First-principles data

Compound, Case, Theory, Remark, Stable charge with the Fermi level at the VBM of 4H-SiC [e], Stable charge with the Fermi level at the CBM of 4H-SiC [e]
Al on Si's site near the interface of nitrided SiO2 on the polar faces of 4H-SiC, "5.8 Å into the 4H-SiC from interface 1 (4H-SiC Si face (0001), SiO₂ nitrided)", r²SCAN, one site in one model; shallow levels aren't counted, 0.00, -1